DFT results

crystal & case & theory & remark & result \\
\hline
gaseous AlF2Cl & - & rev-vdW-DF2//r²SCAN+rVV10 & only r2SCAN+rVV10 has a lab check's verdict & dimerisation energy (per dimer, negative if bound) -1.88 eV \\
porous organosilicate glass (SiCOH) with two methyl groups to three Si (modelled as Si27C18O45H54) & one triplet O2 molecule, at one cell's bottleneck, centred 3 Å from the nearest atom of the undisturbed glass, closest contact O to H 2.84 Å & r²SCAN+rVV10 & not checked against measurements; the glass is a bond-switching model; the search can miss sites where the gas takes an electron or reacts; a lower path may be missing; the top is approximate, as no saddle converged & barrier to permeation (highest point of the easiest path through the glass, relative to the free gas) -0.12 eV; barrier to diffusion (highest point of the easiest path through the glass, relative to the lowest site) 0.08 eV; zero-point correction to the barrier to permeation 0.01 eV \\
pristine Co(0001) & Cl atom (bonded to Hf, and to 2 Co of the surface; one of 2 alike) of intact adsorbed HfCl4, θ = 1.19 nm⁻² & PBEsol ΔSCF on r²SCAN+rVV10 geometries & not checked against measurements & core-level Cl 2p3/2 binding-energy shift (relative to Cl bonded to Hf in gaseous HfCl4, after adding the adsorbate-free surface's work function) -2.11 eV \\
gas-phase reaction Al(dmae)3 → Al(dmae)2 + dmae & dmae: 2-dimethylaminoethoxo & PBE0-D3(BJ) & not checked against measurements & bond dissociation enthalpy at 298 K 476.0 kJ/mol; reaction entropy at 298 K and 1 bar 214 J/(mol K) \\
Ge:ZrO$_2$, tetragonal P42/nmc, 12.5% cation-site substitution, dopants ordered into adjacent cation planes in turn perpendicular to the polar-phase b axis & unstrained Zr$_{28}$Ge$_4$O$_{64}$ supercell & HSE06 on r²SCAN+rVV10 geometries & the same calculation in r2SCAN+rVV10 missed its lab check; the monoclinic phase is strongly distorted & energy relative to the monoclinic phase 12.5 meV per formula unit \\
OH-terminated amorphous SiO$_2$ (4.1 OH nm⁻²) & band of the N-C stretch of CH2 bonded to C and N (mixed with the rock of CH3 bonded to C; C-C stretch of CH3 bonded to C; one mode per cell) at the reacting site after the step O-H* + Hf(NEtMe)4 → O-Hf(NEtMe)3* + HNEtMe, cell area 1.5 nm² & rev-vdW-DF2 & such values missed their lab check in r2SCAN+rVV10; one small patch, and a learned potential made the glass; the product may have lower forms & harmonic wavenumber 863 cm-1 \\
solid Ti(C6H10NO2)2(OtBu)2 (C6H10NO2 has SMILES CC([O-])=CC(=O)N(C)C) & molecular crystal, space group C2/c, 2 formula units per primitive cell & r²SCAN-D4//rev-vdW-DF2 & the same calculation in rev-vdW-DF2 missed its lab check on differences between like compounds & static sublimation energy (no vibrations) 140.0 kJ/mol; sublimation enthalpy at 298 K (estimated as the static energy minus 2RT) 135.1 kJ/mol; D4 dispersion part of the static sublimation energy 87.2 kJ/mol \\
silicon (100) surface, 2×1 dimer reconstruction, with one hydrogen atom on each dimer atom & full inhibitor layer of acetylacetone (enol) (bound by Hacac + H* → C5H7O2* + H2), A = 1.18 nm², θ = 3.4 molecules nm⁻² & ωB97M-V//r²SCAN+rVV10 & r2SCAN+rVV10 missed its lab check on layers' densities and losses; this layer may not form & mean reaction energy per molecule -0.44 eV; reaction energy of putting back the most weakly held molecule -0.37 eV \\
the gas-phase dissociative electron attachment e⁻ + As(tBu)Cl2 → As(tBu)Cl⁻ + Cl & - & r²SCAN-D4//ωB97X-D3(BJ) & not checked against measurements & thermochemical threshold energy at 0 K 2.09 eV \\
wurtzite GaN doped with 45.8% Sc on the cation sites & stress-free, Ga$_{26}$Sc$_{22}$N$_{48}$ SQS supercell, one configuration & HSE06 hybrid DFT & not checked against measurements & static permittivity perpendicular to c (at fixed strain) 10.57; static permittivity along c (at fixed strain) 13.75 \\
an adlayer of atomic O on Al/Rh-terminated RhAl(110) & 1.01 nm² cell & optB88-vdW//rev-vdW-DF2 & not checked against measurements; the surface itself rearranges; at best metastable in rev-vdW-DF2; may be far too high, as forms that rebuild the surface were set aside & mean formation energy per adsorbate (15.8 per nm², against O2(g)) -2.71 eV \\
Al$_3$O$_3$N in the amorphous state & one H2 molecule, bottleneck geometry for a single cell: centre to nearest atom of the empty glass 1.87 Å, ring composition 5 Al, 1 N and 4 O, shortest guest–glass separation H···O 2.02 Å & transition-state theory on r²SCAN+rVV10 & not checked against measurements; a learned potential made the glass; bonds of the glass change; for the intact gas, which may also react with the glass; uncertain by an order of magnitude or more; a real film may be far more permeable & log10 of the permeability in mol/(m s Pa) (that cell's, dilute gas, 25 °C) -44.5; log10 of the permeability in mol/(m s Pa) (that cell's, dilute gas, 200 °C) -33.0; log10 of the permeability in mol/(m s Pa) (that cell's, dilute gas, 400 °C) -27.2 \\